Within vdW-DF-cx, Ti<sub>2</sub>GeC MAX phase is found to have a lattice parameter a of 3.063 angstrom and a lattice constant c of 12.873 angstrom. Experimentally, it has a = 3.078, c = 12.934 Å (298 K).